Compound	Functional	Remark	Dissociation energy at 0 K [eV]
loss of Cl⁻ from gaseous RhCl2⁻ to give RhCl	ωB97M-V//ωB97X-D3(BJ)	not checked against measurements	2.86
[Fe(OH)]⁻ → OH + Fe⁻ (gas phase)	ωB97M-V//ωB97X-D3(BJ)	not checked against measurements; unsure, as CCSD(T) disagrees	4.42